First-principles data

| Formula | Space group | Theory | Remark | Formation energy [eV per atom] | lab value |
|---|---|---|---|---|---|
| RbInTe | Cmcm | optB88-vdW | doubtful: it includes the strain energy of another functional's geometry | -0.7 | - |
| TaS2 | #205 | rVV10 | - | -0.8 | TaS2 (hexagonal): formation enthalpy = -354 kJ/mol (298 K) |
| MnSe2 | #166 | r2SCAN+rVV10 | doubtful: it includes the strain energy of another functional's geometry | -0.7 | MnSe2 (Pa-3): formation enthalpy = -180.5 kJ/mol (298 K) |
| GaZnRh2Ti2 | #12 | SCAN+rVV10 | doubtful: it includes the strain energy of another functional's geometry | -0.8 | - |
| AgBaSeF | #129 | r2SCAN | - | -2.3 | - |
| Al3Ga2AsSb4 | #8 | rSCAN | doubtful: it includes the strain energy of another functional's geometry | -0.3 | - |
| WHf2Se3Te3 | #156 | r2SCAN | doubtful: it includes the strain energy of another functional's geometry | -0.9 | - |
| Sc3CAs | #63 | HSE06 | - | -1.0 | - |
| AlIn4AsSb4 | #160 | PET-OMat-S (machine-learned potential) | - | -0.1 | - |
| Ni4Ru3FeTi4Mg4 | #215 | PBEsol | - | -0.3 | - |
| H3S2 | P1 | LDA | doubtful: it includes the strain energy of another functional's geometry | -0.2 | - |
| In6BSb7 | #146 | PBEsol | - | 0.0 | - |